Crystal, Space group, System, Functional, Remark, Result
amorphous oxide with a metal composition of In:Ga:Zn = 2:1:2, -, "Zn atom (bonded to 5 O; 3.54 Å from the defect) at an O vacancy (charge +2; the missing O was bonded to 2 In, 1 Ga and 1 Zn; nearest metals Ga at 1.6 Å, Zn at 1.9 Å, In at 2.5 Å, In at 2.7 Å and In at 3.3 Å)", r²SCAN, such values missed their lab check; a learned potential made the glass; includes a lasting rearrangement of the glass, electric quadrupole interaction constant C_Q(⁶⁷Zn) -8.5 MHz; η_Q 0.48
Ti2CN, "I41/amd, no. 141", "scandium on the titanium site, ordered alloy", PBEsol on r²SCAN geometries, not checked against measurements, solution energy of Sc relative to bulk Sc and bulk Ti 0.39 eV
C, Fd-3m, "Mn on C's site, charge 0, spin 1/2, about D2d symmetry, nucleus: C with 4 C at 1.54 Å, 3.57 Å from the atom with the most spin, mean of 2 alike", DD-PBE0 on HSE06 geometries, -, A_iso(¹³C) 0.27 MHz; ¹³C anisotropic hyperfine parameter b (A∥ = a + 2b) 0.52 MHz; Voronoi spin population of the atom 0.000 electrons
the gas-phase protolysis WBr5 + HN(CH3)2 → W(N(CH3)2)Br4 + HBr, -, -, PW6B95-D3(BJ)//ωB97X-D3(BJ), the same calculation in ωB97M-V missed its lab check on transition metals' reaction enthalpies; strong spin-orbit coupling is left out, ΔH_r(T = 298 K) -24.9 kJ/mol
alpha-alumina, -, "pair made of nitrogen on the oxygen site and magnesium on the aluminum site, charge +3, spin 1/2, about C1 symmetry, nucleus: Al with 5 O at 1.73 to 1.92 Å, 2.34 Å from the atom with the most spin", HSE06, -, ²⁷Al quadrupolar coupling constant -5.42 MHz; quadrupolar asymmetry parameter η_Q 0.89; Voronoi spin population of the atom 0.009 electrons; p-projected spin magnetization within the atom's PAW sphere 0.001 electrons; d-projected spin magnetization within the atom's PAW sphere 0.004 electrons
CuAl2, I4/mcm, "randomly placed Zr atoms on Al sites, 11.9 per 100 lattice sites, or 18% of the Al sites", PBEsol, many defects may have changed form on relaxing, density ρ 5.11 g/cm³; volume change relative to the perfect crystal with the same number of lattice sites (uncertainty at least 0.5 percentage points) 4.9 %
tantalum nitride (TaN), "Fm-3m, no. 225", "free-standing 3.08 nm thick (100) film, conduction along [001] at 300 K, 14 atomic planes thick", PBEsol on rescaled r²SCAN geometries, not checked against measurements; partly reconstructed from the ideal cut, ballistic conductance per unit width G/W 51.8 G₀/nm; ballistic conductance per unit area 1.31 ×10¹⁵ S/m²; ballistic conductance per unit area relative to bulk 0.874; conductivity relative to bulk at the same constant relaxation time 0.761
splitting of surface-bound TaF5 into adsorbed TaF4 and one fluorine adatom on the aluminum-terminated (110) face of Al3Ta precovered with 17.9 tantalum atoms per square nanometer, -, surface cell area 1.4 nm², harmonic transition-state theory on rev-vdW-DF2, "this method missed its lab check on clean surfaces' barriers; an adsorbed state may be short-lived; it may split as it lands; may be too fast, as any rise to the separated fragments isn't counted", decadic logarithm of the forward rate coefficient in s⁻¹ at 200 °C 11.2; decadic logarithm of the forward rate coefficient in s⁻¹ at 300 °C 11.5; decadic logarithm of the forward rate coefficient in s⁻¹ at 400 °C 11.7
wurtzite ZnO, P63mc, "N on O's site next to Na on Zn's site, charge +2, C1 symmetry, local vibrational mode: the 2nd highest of 2, mostly of atoms other than the defect's N, in a phonon gap", r²SCAN, "its lab check passed, but had no case like this", Δω_harm (¹⁴N → ¹⁵N at the defect N) -0.5 1/cm
β-silicon nitride, -, "pair made of the nitrogen vacancy and hafnium on the silicon site, N site with 3 Si ligands, mean bond length 1.73 Å, net spin moment 0 μB when the charge is +1 and 1 μB when it is 0", r²SCAN, "from an extrapolated curve; such barriers missed their lab check, and real ones can be far lower", "electron capture barrier E_b (classical, CCD, initial charge state q = +1) 2.40 eV"
Br-terminated Si(001)-(2×1), -, "neutral Sn atom on Si's site, 2.36 nm² surface cell", RPBE//r²SCAN+rVV10, r2SCAN+rVV10 missed its lab check, "segregation energy from layer 9 to the surface layer, negative if favorable -0.30 eV; ΔE(9→2), negative when favorable -0.09 eV; segregation energy from the ninth to the third atomic layer (between the dimer rows), negative if favourable -0.20 eV; segregation energy to the 3rd atomic layer from the 9th, under a dimer row (negative = energetically favored) 0.06 eV; E_seg(9→4), inter-row site, negative = favourable -0.18 eV; fourth-layer segregation energy under a dimer row, referenced to the ninth layer, negative if favourable 0.12 eV"
rutile titanium dioxide, -, "pair made of hydrogen at an interstitial site and aluminum on the titanium site, charge +1, spin 1/2, about C1 symmetry, nucleus: Al with 6 O at 1.87 to 1.96 Å, part of the defect, 1.94 Å from the atom with the most spin", HSE06, -, ²⁷Al quadrupolar coupling constant -1.83 MHz; quadrupolar asymmetry parameter η_Q 0.49; Voronoi spin population of the atom -0.006 electrons; l = 0 projected spin population in the atom's PAW sphere -0.002 electrons; p-projected spin magnetization within the atom's PAW sphere -0.004 electrons; d-projected spin magnetization within the atom's PAW sphere -0.001 electrons